Simulation summary

PBEsol gives BaPtGa3 [I4mm] a resistivity at 300 K of 25.7 μΩ cm.
vdW-DF-cx predicts that Y2SH4 [R-3m] has a volume of 11.6 Å³ per atom.
HSE06 predicts that KTl2InF4 [Pm] has a calculated band gap of 2.79 eV.
PBEsol gives K2VI3F [Immm] a volume of 30.5 Å³ per atom.